DFT results

compound & space group & theory & remark & result & lab value \\
\hline
tetragonal CaLa$_3$Cu$_4$ intermetallic & P4/mmm & r2SCAN meta-GGA & - & reflectance (450 nm) 48 %; reflectance (550 nm) 49 %; reflectance (633 nm) 46 %; reflectance (650 nm) 47 % & - \\
monoclinic La$_2$PdCu intermetallic & P2$_1$/m & r2SCAN meta-GGA & - & plasma frequency 3.83 eV; rms Fermi velocity 3.90 ×10⁵ m/s; resistivity times mean free path 14.1 ×10⁻¹⁶ Ω m²; lowest plasma frequency 3.56 eV; highest plasma frequency 4.23 eV; resistivity times mean free path along best axis 11.1 ×10⁻¹⁶ Ω m² & - \\
rhombohedral calcium bismuth oxide CaBiO$_3$ & R3 & r2SCAN meta-GGA & - & gap slope with pressure 28.2 meV/GPa; computed gap slope with log volume -2.81 eV; computed least direct gap slope with log volume -3.08 eV; hydrostatic bulk modulus 99.6 GPa & - \\
trigonal Li$_2$IBr & P3m1 & r²SCAN+rVV10 & - & distance to the next valence band 0.00 eV & - \\
orthorhombic AgZn$_3$ intermetallic & Pmm2 & r2SCAN meta-GGA & - & formation energy 0.0 eV per atom & AgZn3 (P63/mmc): formation enthalpy -21.8 kJ/mol (298 K) \\
hexagonal Nb$_2$V$_3$Ir intermetallic & P6$_3$/mmc & r2SCAN meta-GGA & - & electrons per atom (filled shells, Nb 4d) 4.2; band centre from the Fermi level (filled shells, Nb 4d) -2.13 eV; electrons per atom (filled shells, V 3d) 3.9; band centre from the Fermi level (filled shells, V 3d) -1.76 eV; electrons per atom (filled shells, Ir 5d) 7.8; band centre from the Fermi level (filled shells, Ir 5d) -3.96 eV & - \\
tetragonal Cr$_4$Mn$_3$ intermetallic & I4/mmm & r2SCAN meta-GGA & metallic, and in good metals electrons carry most of the heat & bulk over shear modulus 1.14; longitudinal sound speed 5.64 km/s; transverse sound speed 3.59 km/s; mean sound speed 3.95 km/s; Debye temperature 487 K; minimum lattice thermal conductivity 1.2 W/(m K) & - \\
trigonal indium gallium thorium chloride InGaThCl$_6$ & P-31c & r²SCAN+rVV10 & - & formation energy -1.8 eV per atom & - \\
orthorhombic iridium indium germanide IrInGe & Pnma & r2SCAN meta-GGA & - & electrons per atom (filled shells, Ir 5d) 8.1; band centre from the Fermi level (filled shells, Ir 5d) -3.27 eV; electrons per atom (filled shells, In 5s) 1.1; band centre from the Fermi level (filled shells, In 5s) -6.09 eV; electrons per atom (filled shells, In 5p) 1.9; band centre from the Fermi level (filled shells, In 5p) -4.54 eV & - \\
tetragonal potassium lithium iodide KLi$_2$I$_3$ & P-4m2 & r²SCAN+rVV10 & - & mean Bader basin volume (K) 23.4 Å³; mean Bader basin volume (Li) 4.1 Å³; mean Bader basin volume (I) 57.4 Å³ & - \\
BaSr2Ni & Cmcm & r²SCAN+rVV10 & - & interband ε2 (0.5 eV) 50; interband ε2 (0.75 eV) 34; interband ε2 (1 eV) 25; interband ε2 (1.25 eV) 23; interband ε2 (1.5 eV) 20; interband ε2 (2 eV) 12 & - \\
monoclinic Cr(Se$_2$O$_5$)(SeO$_4$) & Cc & r2SCAN meta-GGA & - & Curie temperature 12 K; mean field temperature 16 K; Curie Weiss temperature 16 K; magnon bandwidth 7.0 meV; spin wave stiffness 24 meV Å²; exchange stiffness 0.10 pJ/m & - \\